Calculated properties

At the DFT-r2SCAN level, a (100) slab of tetragonal SrCuIn₃ intermetallic (I4mm) (9.0 Å film) shows a γ_surf of 0.77 J/m^2.
At the BEEF-vdW level, a (100) slab of orthorhombic PdAl₃ intermetallic (Pnma) (16.8 Å film) (remark: doubtful: it includes the strain energy of another functional's geometry) shows a γ_surf of 1.50 J/m^2.
According to SevenNet-0 (machine-learned potential), the (010) surface of Sn6S2SeTe3 (C2/m) (12.9 Å film) has a γ_surf of 0.15 J/m^2.
At the SevenNet-l3i5 (machine-learned potential) level, a (100) slab of stannite-type HgCu₂GeTe₄ (12.3 Å film) shows a γ_surf of 0.34 J/m^2.
According to DFT-PBEsol, the (10-10) surface of CdO (P63/m) (12.3 Å film) has a γ_surf of 0.57 J/m^2. Experiment gives CdO (Fm-3m) a mean surface energy of 0.5 J/m² (rough surface enthalpy from heat of dissolution of powder, heat of solution calorimetry).
At the PET-OMAD-S (machine-learned potential) level, a (001) slab of orthorhombic zirconium molybdenum germanide Zr₂MoGe₆ (C222) (20.6 Å film) shows a γ_surf of 1.51 J/m^2.
According to PET-MAD-S 1.6 (machine-learned potential), a (101̄0) slab of hexagonal Nb₂PtGa₃ intermetallic (P6₃/mmc) (8.9 Å film) has a γ_surf of 1.71 J/m^2.
At the DFT-PBEsol level, a (100) slab of tetragonal ZrRhPdAl intermetallic (I4̄m2) (8.3 Å film) shows a γ_surf of 1.91 J/m^2.